First-principles data

crystal  symmetry  functional  result
orthorhombic NbCuZnAl  Pmmm, #47  DFT (r2SCAN)  number of 3p electrons per aluminum atom in filled states 2.5; aluminum 3p band centre (filled states only, Fermi level at zero) -3.26 eV
tetragonal PdPt7Bi2P2  I4/mmm, #139  DFT (r2SCAN)  hyperbolic window width 0.00 eV; mean imaginary part of the interband dielectric function from 800 to 2500 nm 50
calcium sulfate hemihydrate (Ca2(SO4)2·H2O)  C2, #5  r2SCAN shifted to the HSE06 gap  direct absorption edge (α = 1 μm⁻¹) 8.57 eV; calculated excess of the optical onset over the energy gap 0.71 eV; direct absorption edge (α = 10 μm⁻¹) 9.11 eV; α_direct at λ = 589 nm 0.00 per μm; photovoltaic efficiency limit of a 0.5 μm film from direct optical transitions 0.0 %
trigonal Ni2InS3  P-3m1, #164  DFT (r2SCAN)  magnetic moment 0.00 μB per atom
tetragonal V3P  P42/n, #86  DFT (r2SCAN)  volume per atom 12.7 Å³ per atom
Sc2MgNb  Cmmm  DFT (r2SCAN)  Sc–Nb nearest-neighbor distance 2.98 Å; first-neighbor distance r(Mg–Mg) 3.03 Å
orthorhombic Ba2Si2Te5  Pna21, #33  r2SCAN+rVV10  ΔHf -1.05 eV per atom
triclinic Sr2Zn(SeO3)3  P-1, #2  DFT (r2SCAN)  Zn-site Vzz 1.72 ×10²¹ V/m²; ηQ(Zn) 0.80; magnitude of the Zn quadrupole coupling constant 5.07 MHz; frequency of the uppermost Zn NQR line 1.39 MHz